According to transition-state theory on ωB97M-V//r2SCAN+rVV10, H2 adsorbed on β-Si3N4(0001) with 6.0 OH and 6.0 NH per nm², carrying the product of O-H* + Ru(tmm)(CO)3 → O-Ru(CO)3(tmm·H)* (1.50 nm² periodic slab, gas held at 10 Pa) (remark: not checked against measurements; the slab has a lower form) has a common logarithm of the fraction of sites occupied by the intact molecule at equilibrium at 250 °C, disregarding reactions of -7.5.
According to transition-state theory on HSE06-D3(BJ)//r2SCAN+rVV10, tetrakis(tert-butoxo)hafnium adsorbed on a full inhibitor layer of trimethoxy(propyl)silane (bound by Si(nPr)(OMe)3 + H* → SiC5H13O2* + CH4O; 2.8 per nm²) on amorphous SiO₂ with 4.1 OH/nm² (1.45 nm² periodic slab, gas held at 10 Pa) (remark: not checked against measurements; one patch of a glass that a learned potential made; the slab has a lower form; with estimated vibrations) has a common logarithm of the fraction of sites occupied by the intact molecule at equilibrium at 250 °C, disregarding reactions of -9.4.
According to transition-state theory on rev-vdW-DF2//r2SCAN+rVV10, TiI4 adsorbed on bare Ru(0001) surface (1.01 nm² periodic slab, gas held at 10 Pa) (remark: this method missed its lab check on desorption) has a common logarithm of the fraction of sites occupied by the intact molecule at equilibrium at 250 °C, disregarding reactions of 0.0.
According to transition-state theory on r2SCAN+rVV10, tricarbonyl(trimethylenemethane)ruthenium adsorbed on a full inhibitor layer of acetylacetone (enol) (bound by Hacac → C5H7O2* + ½ H2; 3.4 per nm²), less one molecule per cell, on clean TiN(100) (1.78 nm² periodic slab, gas held at 10 Pa) (remark: not checked against measurements; its electronic state is in doubt; with estimated vibrations) has a common logarithm of the fraction of sites occupied by the intact molecule at equilibrium at 250 °C, disregarding reactions of -10.7.
According to transition-state theory on rev-vdW-DF2//r2SCAN+rVV10, bis(ethylbenzene)molybdenum adsorbed on a full inhibitor layer of acetylacetone (enol) (bound by Hacac + OH* → C5H7O2* + H2O; 3.6 per nm²), less one molecule per cell, on amorphous Al₂O₃ with 7.2 OH/nm² (1.11 nm² periodic slab, gas held at 10 Pa) (remark: not checked against measurements; crowded by its periodic images; one patch of a glass that a learned potential made; the slab has a lower form; with estimated vibrations) has a common logarithm of the fraction of sites occupied by the intact molecule at equilibrium at 250 °C, disregarding reactions of -9.2.
At the transition-state theory on ωB97M-V//r2SCAN+rVV10 level, MoO2Cl2 adsorbed on a full inhibitor layer of acetylacetone (enol) (bound by Hacac + OH* → C5H7O2* + H2O; 3.0 per nm²) on hydroxylated monoclinic ZrO2(-111), with 4.5 bridging OH per nm² (1.33 nm² cell, gas at 10 Pa) (remark: not checked against measurements; with estimated vibrations) shows a common logarithm of the fraction of sites occupied by the intact molecule at equilibrium at 400 °C, disregarding reactions of -7.5.
According to transition-state theory on optB88-vdW//r2SCAN+rVV10, H2 adsorbed on a full inhibitor layer of diethyl sulfide (bound by Et2S → C2H5S* + C2H5*; 2.6 per nm²) on bare Mo(110) surface (1.54 nm² periodic slab, gas held at 10 Pa) (remark: r2SCAN+rVV10 missed its lab check on layers' densities and losses; the reference surface relaxed to a lower form) has a common logarithm of the fraction of sites occupied by the intact molecule at equilibrium at 250 °C, disregarding reactions of -6.5.
At the transition-state theory on optB88-vdW//r2SCAN+rVV10 level, bis(cyclopentadienyl)ruthenium adsorbed on a full inhibitor layer of butanethiol (bound by BuSH → C4H9S* + ½ H2; 6.1 per nm²) on bare Cu(111) (1.48 nm² cell, gas at 10 Pa) (remark: not checked against measurements; with estimated vibrations) shows a common logarithm of the fraction of sites occupied by the intact molecule at equilibrium at 250 °C, disregarding reactions of -8.2.
According to transition-state theory on optB88-vdW//r2SCAN+rVV10, (cyclopentadienyl)tris(dimethylamido)hafnium adsorbed on a full inhibitor layer of butanal (bound by butanal → C4H7O* + ½ H2; 4.0 per nm²), less one molecule per cell, on bare W(110) surface (1.48 nm² periodic slab, gas held at 10 Pa) (remark: not checked against measurements; with estimated vibrations) has a common logarithm of the fraction of sites occupied by the intact molecule at equilibrium at 250 °C, disregarding reactions of -5.1.
At the transition-state theory on ωB97M-V//r2SCAN+rVV10 level, (1-ethyl-1,4-cyclohexadiene)(ethylbenzene)ruthenium adsorbed on amorphous HfO₂ with 6.7 OH/nm² (1.19 nm² periodic slab, gas held at 10 Pa) (remark: not checked against measurements; crowded by its periodic images; one patch of a glass that a learned potential made) shows a common logarithm of the fraction of sites occupied by the intact molecule at equilibrium at 250 °C, disregarding reactions of -1.0.
At the transition-state theory on rev-vdW-DF2//r2SCAN+rVV10 level, tricarbonyl(2,3-dimethylbutadiene)ruthenium adsorbed on Si(100)-(2×1):H with one H per dimer atom (1.18 nm² periodic slab, gas held at 10 Pa) (remark: not checked against measurements) shows a common logarithm of the fraction of sites occupied by the intact molecule at equilibrium at 250 °C, disregarding reactions of -9.8.
According to transition-state theory on HSE06-D3(BJ)//r2SCAN+rVV10, tricarbonyl(trimethylenemethane)ruthenium adsorbed on a full inhibitor layer of butanethiol (bound by BuSH + OH* → C4H9S* + H2O; 5.2 per nm²), less one molecule per cell, on amorphous InGaZnO₄ with 6.9 OH/nm² (1.16 nm² periodic slab, gas held at 10 Pa) (remark: not checked against measurements; one patch of a glass that a learned potential made; the slab has a lower form; with estimated vibrations) has a common logarithm of the fraction of sites occupied by the intact molecule at equilibrium at 250 °C, disregarding reactions of -9.8.
According to transition-state theory on optB88-vdW//r2SCAN+rVV10, (1,3-cyclohexadiene)(p-cymene)ruthenium adsorbed on amorphous WO₃ with 4.1 OH/nm² (model of the native oxide on W) (1.46 nm² periodic slab, gas held at 10 Pa) (remark: not checked against measurements; an electron probably moves on adsorption; one patch of a glass that a learned potential made; the adsorbed molecule is an ion) has a common logarithm of the fraction of sites occupied by the intact molecule at equilibrium at 250 °C, disregarding reactions of -1.6.
According to transition-state theory on r2SCAN+rVV10, MoF6 adsorbed on bare Co(0001) surface (0.84 nm² periodic slab, gas held at 10 Pa) has a common logarithm of the fraction of sites occupied by the intact molecule at equilibrium at 250 °C, disregarding reactions of 0.0.
According to transition-state theory on r2SCAN+rVV10, MoF6 adsorbed on bare Pt(111) surface (1.07 nm² periodic slab, gas held at 10 Pa) (remark: a structure isn't fully relaxed; its electronic state is in doubt) has a common logarithm of the fraction of sites occupied by the intact molecule at equilibrium at 250 °C, disregarding reactions of -5.6.